DFT results

1. WTiHfN<sub>3</sub> (P3m1): PBE E<sub>f</sub> -1.05 eV atom⁻¹